First-principles data

When the reaction Mo(CH2CHCH2)Cp(CO)2* → Mo(CH2CHCH2)Cp(CO)* + CO* on Mo(321) precovered with 6.6 CO per nm² (simulation cell of 1.67 nm² in the surface plane) is calculated with harmonic transition-state theory on r²SCAN+rVV10//rev-vdW-DF2 (remark: the same calculation in rev-vdW-DF2 missed its lab check on clean surfaces' barriers; the saddle has no imaginary mode on a rigid slab; any barrier to entering the layer is left out; the saddle is mainly another motion than the bond's breaking; may be too fast, as any rise to the separated fragments isn't counted), the log10 of the reactive sticking probability at 300 °C, assuming no blocking by the layer is 0.0.